Computed values

| crystal | system | functional | Ga-Sb distance (bond to the leaving group) [Å] | magnitude of the imaginary frequency [cm-1] |
|---|---|---|---|---|
| second transition state in the aqueous cleavage of the Ga-Sb bond of GaCl2(H2O)-SbH2 (a cluster model of GaSb) by acid hydrolysis with H3O⁺ | 3 further explicit waters, etchant at 1 mol/L, hydrolysis; at this point: Ga-Sb breaks | B3LYP-D4/C-PCM | 2.838 | 48 |
| second saddle point along the reaction path for Ga–Sb bond rupture by HF in water-solvated Ga(OH)2(H2O)-SbH2 (cluster model for GaSb) | 3 further explicit waters, etchant at 1 mol/L, a path on which the metal first binds the new group; at this point: Ga-Sb breaks | B3LYP-D4/C-PCM | 3.692 | 58 |